With PBEsol, we obtain for SrPtSn in P6̄2m, #189 an enthalpy of formation of -0.82 eV atom⁻¹.
Calculations on LiZn3GaO5 in Pna21 with HSE06 yield a magnetic moment of 0.00 μ_B/atom.
With vdW-DF3-opt2, we obtain for β-InSe a mass density of 5.41 g/cm3 and a decomposition energy ΔEd (compound minus competing phases) of -15 meV atom⁻¹. When it is measured, the density is 5.55 g/cm³ (hexagonal).
Calculations on Fe₆CoPd in P4/mmm, #123 with r2SCAN yield a mass density of 8.53 g/cm3, a decomposition energy ΔEd (compound minus competing phases) of 13 meV atom⁻¹, an atomization energy per atom of 4.69 eV atom⁻¹ and a total DOS at the Fermi energy of 0.67 per eV per atom.
Calculations on KTlGa2S4 in C2/c with HSE06 yield a theoretical VBM–CBM gap of 3.20 eV.
Calculations on ordered Hf₀.₅Zr₁.₅Pd in P4mm, #99 with r2SCAN yield a decomposition energy ΔEd (compound minus competing phases) of 44 meV atom⁻¹ and a total DOS at the Fermi energy of 0.69 per eV per atom.
With r2SCAN, we obtain for LaCdPTe in P3m1, #156 an enthalpy of formation of -1.13 eV atom⁻¹.
With HSE06, we obtain for Hf₄Ti₁₁WO₃₂ in P1, #1 an enthalpy of formation of -3.18 eV atom⁻¹.